When BaSiO$_3$ (P2$_1$2$_1$2$_1$) is calculated with r2SCAN meta-GGA, the heat of formation is -3.2 eV/atom. Experiment gives BaSiO3 (P212121) a formation enthalpy of -1597 kJ/mol (298 K).